Computed values

Formula, Space group, Functional, Result
CLi3O7PZn, P2_1, r2SCAN, depth of the self-trapped hole's level 2.41 eV; hole self-trapping energy 0.787 eV
pyrochlore yttrium hafnate, -, r2SCAN, depth of the self-trapped hole's level 1.84 eV; hole self-trapping energy 0.59 eV; depth of the level of a hole self-trapped on O 1.84 eV
BiS6Sc3, P2_1/m, r2SCAN+rVV10, depth of the self-trapped hole's level 0.74 eV; hole self-trapping energy 0.03 eV
tetragonal bismuth(III) oxybromide, P4/nmm, r2SCAN+rVV10, depth of the self-trapped hole's level 1.21 eV; hole self-trapping energy 0.26 eV